{"formula": "diamond cubic elemental silicon", "case": "antimony on a lattice site complexed with selenium on a lattice site, ground-state configuration in each charge state", "xc": "r²SCAN", "V_rel (q = 0) [Å^3]": 15.3, "biaxial strain coefficient of the formation energy, (001) plane, tensile strain positive, charge state q = 0 [meV/%]": -117, "strain sensitivity of the defect formation energy under [110] uniaxial tensile stress, signed minimum over orientations (q = 0) [meV/%]": -82, "strain derivative of the defect formation energy for uniaxial stress along [110] (tensile strain positive), charge state 0, maximum over defect orientations [meV/%]": -28}
{"formula": "monoclinic zirconium(IV) oxide", "sg": "P2_1/c", "case": "magnesium substitutional on zirconium complexed with an yttrium substitutional on zirconium, ground-state configuration in each charge state", "xc": "DD-r²SCAN", "remark": "the pair may not be bound; not checked against measurements", "V_rel (q = -3, EF = VBM) [Å^3]": 10.6, "defect relaxation volume in charge state -3 at EF = E_CBM [Å^3]": 9.7, "gradient of formation energy against tensile biaxial strain, (001) plane, charge -3, p-type limit (EF at VBM) [meV/%]": -212, "∂E_form/∂ε for [100] uniaxial loading with free lateral relaxation, tensile strain positive, charge -3, Fermi energy at the VBM [meV/%]": -171}
{"formula": "hafnon (hafnium(IV) silicate)", "case": "lanthanum substitutional on hafnium complexed with a phosphorus substitutional on silicon, ground-state configuration in each charge state", "xc": "HSEsol", "remark": "not checked against measurements", "V_rel (q = +1, EF = VBM) [Å^3]": 14.0, "defect relaxation volume in charge state +1 at EF = E_CBM [Å^3]": 17.6}
{"formula": "wurtzite GaN", "sg": "P63mc", "case": "Mn on Ga's site next to P on N's site, in its lowest form at each charge", "xc": "HSE", "remark": "not checked against measurements", "V_rel (q = 0) [Å^3]": 14.3, "biaxial strain coefficient of the formation energy, (001) plane, tensile strain positive, charge state q = 0 [meV/%]": -383, "formation energy change per unit tensile strain under [100] uniaxial stress, defect charge 0 [meV/%]": -130}
{"formula": "alpha-aluminum(III) oxide", "sg": "R-3c", "case": "magnesium substitutional on aluminum complexed with a silicon substitutional on aluminum, ground-state configuration in each charge state", "xc": "r²SCAN", "remark": "the pair may not be bound; not checked against measurements", "V_rel (q = -2, EF = VBM) [Å^3]": 13.9, "defect relaxation volume in charge state -2 at EF = E_CBM [Å^3]": -2.1, "gradient of formation energy against tensile biaxial strain, (001) plane, charge -2, p-type limit (EF at VBM) [meV/%]": -574, "strain sensitivity of the defect formation energy under [100] uniaxial tensile stress, signed minimum over orientations (q = -2, Fermi level at VBM) [meV/%]": -219, "max ∂E_form/∂ε for [100] uniaxial stress, tension positive, maximum taken over orientations, charge state q = -2, εF = VBM [meV/%]": -192}
{"formula": "diamond-cubic Ge", "sg": "Fd-3m", "case": "Pt on Ge's site, in its lowest form at each charge", "xc": "DD-r²SCAN", "remark": "the spin is unsure", "V_rel (q = -1, EF = VBM) [Å^3]": 0.0, "defect relaxation volume in charge state -1 at EF = E_CBM [Å^3]": -7.8, "lowest (most negative or least positive) strain derivative of the formation energy among defect orientations, (001) biaxial tension, charge state -1, Fermi level at the valence band maximum [meV/%]": -105, "upper bound over defect orientations of the formation energy change per unit tensile biaxial strain in the (001) plane, charge -1, Fermi level at VBM [meV/%]": 53, "strain sensitivity of the defect formation energy under [110] uniaxial tensile stress, signed minimum over orientations (q = -1, Fermi level at VBM) [meV/%]": -95, "max ∂E_form/∂ε for [110] uniaxial stress, tension positive, maximum taken over orientations, charge state q = -1, εF = VBM [meV/%]": 26}
{"formula": "cubic boron nitride", "case": "carbon substitutional on boron complexed with a silicon substitutional on boron, ground-state configuration in each charge state", "xc": "DD-r²SCAN", "remark": "not checked against measurements", "V_rel (q = 0) [Å^3]": 8.1, "lower bound over defect orientations of the formation energy change per unit tensile biaxial strain in the (001) plane, defect charge 0 [meV/%]": -354, "(dE_f/dε_∥)_max over orientations, (001) biaxial strain, tension positive, q = 0 [meV/%]": -263, "strain sensitivity of the defect formation energy under [110] uniaxial tensile stress, signed minimum over orientations (q = 0) [meV/%]": -286, "strain derivative of the defect formation energy for uniaxial stress along [110] (tensile strain positive), charge state 0, maximum over defect orientations [meV/%]": -72}
{"formula": "cubic scandium sesquioxide", "sg": "Ia-3", "case": "fluorine substitutional on oxygen complexed with a zirconium substitutional on scandium, ground-state configuration in each charge state", "xc": "DD-r²SCAN", "remark": "not checked against measurements", "V_rel (q = 0) [Å^3]": 7.0, "lower bound over defect orientations of the formation energy change per unit tensile biaxial strain in the (001) plane, defect charge 0 [meV/%]": -102, "(dE_f/dε_∥)_max over orientations, (001) biaxial strain, tension positive, q = 0 [meV/%]": -88, "strain sensitivity of the defect formation energy under [110] uniaxial tensile stress, signed minimum over orientations (q = 0) [meV/%]": -50, "strain derivative of the defect formation energy for uniaxial stress along [110] (tensile strain positive), charge state 0, maximum over defect orientations [meV/%]": -17}
{"formula": "rutile SnO2", "sg": "P42/mnm", "case": "In on Sn's site next to Nb on Sn's site, in its lowest form at each charge", "xc": "HSEsol", "remark": "not checked against measurements", "V_rel (q = +1, EF = VBM) [Å^3]": 2.7, "defect relaxation volume in charge state +1 at EF = E_CBM [Å^3]": 11.3}
{"formula": "hexagonal lanthanum sesquioxide", "case": "aluminum substitutional on lanthanum complexed with a zirconium substitutional on lanthanum, ground-state configuration in each charge state", "xc": "HSE", "remark": "not checked against measurements", "V_rel (q = +1, EF = VBM) [Å^3]": -8.4, "defect relaxation volume in charge state +1 at EF = E_CBM [Å^3]": -7.6, "gradient of formation energy against tensile biaxial strain, (001) plane, charge +1, p-type limit (EF at VBM) [meV/%]": 374, "strain sensitivity of the defect formation energy under [100] uniaxial tensile stress, signed minimum over orientations (q = +1, Fermi level at VBM) [meV/%]": 58, "max ∂E_form/∂ε for [100] uniaxial stress, tension positive, maximum taken over orientations, charge state q = +1, εF = VBM [meV/%]": 67}
{"formula": "cubic Y2O3", "sg": "Ia-3", "case": "interstitial C, in the lowest form on its migration path", "xc": "HSE", "remark": "a rival form or path lies close; not checked against measurements", "V_rel (q = -2, EF = VBM) [Å^3]": 12.5, "defect relaxation volume in charge state -2 at EF = E_CBM [Å^3]": 3.3}
{"formula": "4H-SiC", "sg": "P63mc", "case": "C on Si's site next to Si on C's site, in its lowest form at each charge", "xc": "r²SCAN", "remark": "not checked against measurements", "V_rel (q = +1, EF = VBM) [Å^3]": 4.1, "defect relaxation volume in charge state +1 at EF = E_CBM [Å^3]": 4.5, "gradient of formation energy against tensile biaxial strain, (001) plane, charge +1, p-type limit (EF at VBM) [meV/%]": -99, "strain sensitivity of the defect formation energy under [100] uniaxial tensile stress, signed minimum over orientations (q = +1, Fermi level at VBM) [meV/%]": -72, "max ∂E_form/∂ε for [100] uniaxial stress, tension positive, maximum taken over orientations, charge state q = +1, εF = VBM [meV/%]": 24}